{"formula": "yttrium–gadolinium co-doped tetragonal ZrO2 (P42/nmc), on 6.25% and 6.25% of cation sites respectively, with 3.12% of O sites vacant as compensation", "case": "cell and ions relaxed to zero stress, single Zr28Y2Gd2O62 SQS cell", "xc": "HSE06", "remark": "not checked against measurements; the tetragonal cell is distorted, and is tetragonal only on average; 4f levels left out", "calculated band gap (counting any defect levels) [eV]": 5.61}
{"formula": "wz-Al0.67Sc0.33N with a cation-site In concentration of 2.08%", "case": "cell and ions relaxed to zero stress, single Al31Sc16InN48 SQS cell", "xc": "HSE06", "remark": "this method missed its lab check", "calculated band gap (counting any defect levels) [eV]": 4.68}
{"formula": "anatase TiO2 supercell of 8 formula units with 2 Sc and 1 Mo substituting for Ti", "case": "lowest-energy arrangement identified, zero stress, space group Cm (No. 8)", "xc": "DD-PBE0 on r2SCAN+rVV10 geometries", "remark": "not checked against measurements", "calculated band gap [eV]": 3.32}
{"formula": "wurtzite ZnO with Mg on 8.33% of the cation sites", "case": "stress-free, one quasi-random Zn44Mg4O48 cell", "xc": "HSE06 on r2SCAN+rVV10 geometries", "remark": "this method missed its lab check", "calculated band gap (counting any defect levels) [eV]": 2.76}